Calculated properties

## CuYbSb (No. 194), without spin polarization
r²SCAN results
formation energy: -0.78 eV per atom

## cubic AlLaO3
GGA-PBE results
formation energy: -3.26 eV per atom
expt.: AlLaO3 (perovskite, R-3c): formation enthalpy -1801.6 kJ/mol, or -3.7345 eV/atom (298 K)

## AlPtCoMn (No. 166)
r²SCAN results
formation energy: -0.67 eV per atom

## SnNi2Zr2 (No. 127), without spin polarization
r²SCAN results
formation energy: -0.59 eV per atom

## AuKSe2 (No. 127)
GGA-PBE results
formation energy: -0.60 eV per atom

## Sr2CeF8 (I-42m)
r²SCAN results
formation energy: -4.09 eV per atom

## La3Al (R-3m)
r²SCAN results
formation energy: -0.23 eV per atom

## Mo5Ta3B7 (No. 25)
GGA-PBE results
formation energy: -0.57 eV per atom

## RuMo2H2 (No. 156)
r²SCAN results
formation energy: 0.00 eV per atom

## NbSeF (No. 186)
r²SCAN results
formation energy: -1.79 eV per atom

## IrF9 (R-3)
GGA-PBE results
formation energy: -0.77 eV per atom

## NaBiO2 (C2/c)
r²SCAN results
formation energy: -1.48 eV per atom

## MgBr2·2H2O (C2/m)
r2SCAN+D3 results
formation energy: -1.34 eV per atom

## Mo2AlTlO8 (No. 164)
r²SCAN results
formation energy: -2.25 eV per atom

## FeTa2 (No. 140), without spin polarization
r²SCAN results
formation energy: 0.04 eV per atom

## AlYC (No. 63)
r²SCAN results
formation energy: -0.51 eV per atom